Simulation summary

crystal, system, method, mean in-plane Young's modulus of the sheet [N/m]
B3NP2, freestanding sheet, DFT (r2SCAN), 173.7